Computed values

- Co₂HfSi₂ in #139, Sb_Co, 1/10 substitution: DFT (PBEsol) substitution energy 4.36 eV
- Ga₇AlN₅As₃ in #1, C_N (site 3 of 5), 1/10 substitution: PET-OMAD-S (machine-learned potential) substitution energy 1.38 eV
- YTl2BiS4 in P2/m, Pb substituting for Bi, 1 in 4: DFT (PBEsol) substitution energy 0.45 eV
- Y5Ge3 in P63/mcm, Cr substituting for Ge, 1 in 12: PET-OMat-S (machine-learned potential) substitution energy 3.71 eV